PET-OMat-S (machine-learned potential) predicts that a (1 1 0)-oriented surface of tetragonal Nb5Mo4Al in No. 123 (9.1 Å thick) has a γ_surf of 2.34 J m⁻².